Simulation summary

Cr1 Pd6 V2 (Fmmm, no. 69) was studied in r²SCAN, where its distance between the nearest vanadium and palladium atoms equals 2.68 angstrom and its distance between the nearest chromium and palladium atoms equals 2.69 angstrom.
Ag2 Ca1 Ge2 (I4/mmm, no. 139) was studied in r²SCAN, where its nearest-neighbour Ge–Ge distance equals 2.39 angstrom, its distance between the nearest silver and germanium atoms equals 2.65 angstrom and its distance between the nearest calcium and germanium atoms equals 3.28 angstrom.